First-principles data

TlCdSb [Pnma] / DFT-HSE06 (remark: doubtful) / calculated smallest direct gap: 0.577 eV
HfN₂Zn [P3m1], (11-20)-oriented surface, 8.1 Å film / DFT-PBEsol / calculated smallest direct gap: 2.108 eV
Rb₂Se₄Sn₂Sr [C2/m], (100)-oriented surface, 7.9 Å film / TM / calculated smallest direct gap: 1.542 eV
MnAlSi [I4mm] / optPBE-vdW / calculated smallest direct gap: 0.791 eV